First-principles data

compound & symmetry & method & E_form [eV/atom] \\
\hline
PdCu5 & P-62m & r²SCAN & -0.04 \\